Computed values

- rutile GeO2 [P42/mnm], Sc on Ge's site, charge 0, spin 1/2, about Cs symmetry, nucleus: Ge with 6 O at 1.88 to 1.91 Å, 4.32 Å from the atom with the most spin, mean of 2 alike: r2SCAN on HSE06 geometries (remark: the isotropic part lacks core polarization) isotropic ⁷³Ge hyperfine coupling a 1.84 MHz, axial ⁷³Ge hyperfine coupling b (A∥ = a + 2b) -0.02 MHz
- diamond-cubic Ge [Fd-3m], Bi on Ge's site next to a vacancy of Ge, at the measured lattice, charge -2, spin 1/2, about Cs symmetry, nucleus: Ge with 3 Ge at 2.44 to 2.45 Å and 1 Bi at 2.73 Å, 4.62 Å from the atom with the most spin, mean of 2 alike: PBEsol on HSE06 geometries (remark: probably depends on the cell's size; sensitive to the k-mesh; the isotropic part lacks core polarization) isotropic ⁷³Ge hyperfine coupling a -1.74 MHz, axial ⁷³Ge hyperfine coupling b (A∥ = a + 2b) -1.06 MHz